Calculated properties

Formula  Symmetry  System  Method  Remark  Result  expt.
RbKHgO2  I4mm  +2.4% uniaxial strain along [001]  DFT (PBE)  -  static relative permittivity 7.7  -
Sn$_{3}$N$_{4}$  P31c  -  RPBE  -  calculated lowest direct bandgap 0.197 eV  Sn3N4 (γ, spinel, Fd-3m): band gap = 1.55 eV
Sn$_{2}$LaNbO$_{6}$  C2/m  -  AM05  -  electron band mass 0.39 m0  -
PbSnSSe  Pmm2  -4.5% uniaxial strain along [001], other dimensions held  DFT-LDA  -  total energy per atom referenced to zero strain 13.96 meV/atom; uniaxial stress (+ tensile, − compressive) -4.168 GPa  -
Ba2VO4  P21/c  -  r2SCAN meta-GGA  -  maximum atom-resolved spin moment 0.900 μB  -
TiTa$_{5}$Al$_{2}$C$_{4}$  P3m1  -2.4% strain along the [11$\bar{2}$0] axis, no transverse cell relaxation  PET-MAD-S 1.6 (machine-learned potential)  -  total energy per atom referenced to zero strain 7.532 meV/atom; uniaxial stress (+ tensile, − compressive) -7.843 GPa  -
Ga$_{2}$AlPAs$_{2}$  P3m1  -  GW (G0W0 from PBE)  -  calculated lowest direct bandgap 1.504 eV  -
MoWO$_{5}$  Cmmm  -  DFT (PBE)  -  density of electronic states g(E) within roughly 0.4 eV on either side of the Fermi level 0.347 states/eV per atom  -
MgZn$_{4}$S$_{3}$Se$_{2}$  R3m  under biaxial strain of -2.4% in the (0001) plane, other dimensions fixed  vdW-DF-cx  -  electron band mass 0.16 m0  -
HgZn$_{3}$Se$_{2}$Te$_{2}$  P3m1  under biaxial strain of +3% in the (0001) plane, other dimensions fixed  PET-OMAD-S (machine-learned potential)  -  total energy per atom referenced to zero strain 15.09 meV/atom; mean in-plane stress σ$_{∥}$ (positive = tensile) 2.841 GPa  -
PtCu4Al2  R3m  -1.6% uniaxial strain along [0001]  EAM (force field)  -  total energy per atom referenced to zero strain 1.556 meV/atom; uniaxial stress (+ tensile, − compressive) -2.350 GPa  -
TaInF$_{5}$  Immm  -  PBE+D3(BJ)  doubtful  b-axis length 7.548 Å; c 9.328 Å  -